| Formula | Symmetry | Case | Functional | Remark | Result |
|---|---|---|---|---|---|
| Si3N4 on the polar faces of Al0.25Ga0.75N | - | N atom (bonded to 4 Si at 1.78 to 1.95 Å; 3.5 Å from the defect's centre; 3.5 Å into the amorphous Si3N4 from the interface at the metal face (0001) of Al0.25Ga0.75N) at an N vacancy (charge +3; 5.3 Å into the amorphous Si3N4 from the interface at the N face (000-1) of Al0.25Ga0.75N) in a stack | HSE06 ΔSCF | atoms' shifts narrowly missed their lab check; one small model of the interface; includes a wider rearrangement of the stack; atoms move off their sites | XPS binding-energy shift of N 1s from the same atom's defect-free value 2.58 eV |
| ordered PbZr<sub>0.5</sub>Ti<sub>0.5</sub>O<sub>3</sub> | R3m, no. 160 | Ru<sub>Zr</sub> defect | HSE | - | 0–0 transition energy for hole capture starting from charge state -1 2.05 eV; reorganisation energy λ for hole capture by a centre of charge -1 0.89 eV; mean phonon energy E<sub>ph</sub> for capture of a hole by the -1 charge state 68 meV; classical hole capture barrier (q = -1) 0.38 eV; emission maximum assuming radiative hole capture by a center of charge -1 1.17 eV; emission bandwidth at 300 K for hole capture by a center of charge -1 0.62 eV |
| gas-phase ion-pair formation e⁻ + Y(NEtMe)2(OH) → Y(NEtMe)(OH)⁻ + NEtMe⁺ (rearranged) + e⁻ | - | - | ωB97M-V//ωB97X-D3(BJ) | not checked against measurements | thermochemical threshold at 0 K 7.99 eV |
| acid hydrolysis of the Si–O bond in the SiGe cluster model Si(GeH<sub>3</sub>)<sub>3</sub>-OH by aqueous H<sub>3</sub>O⁺ | - | explicit solvation by 3 further H2O, 1 mol dm⁻³ etchant, by an associative mechanism | r2SCAN-D4/SMD//B3LYP-D4 | this method missed its lab check; probably too high, as the hydronium must stay beside the bond | free energy of activation ΔG<sub>act</sub> (25 °C, max. rise from reactants or any prior minimum) 71.3 kJ/mol; log10 of the pseudo-first-order Eyring rate constant per bond in s⁻¹ at 25 °C and 1 mol/L etchant 0.3 |
| cleavage of the Zr–O bond by H<sub>3</sub>PO<sub>4</sub> in water for the Zr(OH)<sub>2</sub>F-OZr(OH)<sub>3</sub> cluster model of ZrO<sub>2</sub> | - | 3 extra explicit H2O, [etchant] = 1 M, incoming ligand coordinates to the metal first | ωB97M-V/C-PCM//B3LYP-D4 | this method missed its lab check; includes the metal's uptake of water; the metal may hold too few waters; forms with a further bridge, which can be much lower, were left out | G(reactant complex) − G(separated reactants) at 25 °C -121.0 kJ/mol; activation free energy from the separated reactants to the first transition state (Zr–O bond formation) at 25 °C -127.4 kJ/mol; relative free energy ΔG of IM1 at 25 °C (bond still intact, new ligand other than water at the metal centre, separated reactants taken as zero) -170.4 kJ/mol; ΔG of TS2 vs. separated reactants (H transfer, 25 °C) -151.9 kJ/mol; Gibbs energy of the 2nd intermediate with respect to the infinitely separated reactants at 25 °C (bond retained, new group other than water coordinated to the metal) -153.4 kJ/mol; ΔG(TS3, Zr–O cleavage) vs. separated reactants at 25 °C -113.1 kJ/mol |
| ZB gallium monoarsenide | - | V<sub>Ga</sub>–Te<sub>As</sub> center, charge -1, spin 1/2, about Cs symmetry, nucleus: As with 4 Ga at 2.45 to 2.47 Å, 4.05 Å from the atom with the most spin | r2SCAN on HSE06 geometries | sensitive to the k-mesh | Voronoi spin population of the atom 0.037 electrons |
| amorphous multicomponent oxide with In, Ga and Zn cations in a mole ratio of 1:4:1 | - | Ga atom (bonded to 4 O; 2.47 Å from the defect) at interstitial H (charge -1; as H on metal; nearest metals Ga at 1.6 Å, Ga at 1.6 Å, Ga at 2.5 Å, Ga at 3.1 Å and Ga at 3.3 Å) | LAK on r2SCAN geometries | such values missed their lab check; a learned potential made the glass; usually not the lowest form at this charge; includes a lasting rearrangement of the glass | ⁷¹Ga quadrupole coupling C_Q (eQV_zz/h) -14.8 MHz |
| ruthenium monosilicide | Pm-3m, no. 221 | vacancy-mediated migration of Ti, replacing ruthenium, with a ruthenium-site vacancy as its partner | optB86b-vdW on r2SCAN geometries | not checked against measurements; an upper bound; sensitive to the numerical settings; activation energies built on it missed their lab check | E<sub>m</sub> (3D) 3.45 eV; highest saddle-point energy for solute jumps, relative to the most stable solute–vacancy pair 1.80 eV |